DFT results

1. monoclinic HfO₂ (space group #14), C–Lu complex (C(O)–Lu(Hf)): DFT-HSE06 metastable ε(0/-) − Ev 3.46 eV, metastable Ec − ε(0/-) 2.22 eV, metastable ε(-/2-) − Ev 3.44 eV, metastable Ec − ε(-/2-) 2.24 eV, metastable ε(2-/3-) − Ev 3.41 eV, metastable Ec − ε(2-/3-) 2.28 eV